First-principles data

formula & symmetry & case & theory & result \\
\hline
CaFe2O4-type AlNaGeO$_4$ & - & - & HSE06 hybrid DFT & formation energy -2.24 eV/atom \\
(01$\bar{1}$4)-oriented trigonal TaTi$_2$MgLiC$_2$O$_3$ surface & P3m1, no. 156 & - & r2SCAN meta-GGA & surface energy 1.31 J/m2 \\
γ-S & P2/c & (001) surface & r2SCAN+rVV10 & surface energy 0.13 J/m2 \\
orthorhombic MoWTe$_2$S$_2$ & Pmc2$_1$, no. 26 & - & r2SCAN+rVV10 & volume 21.4 Å³/atom \\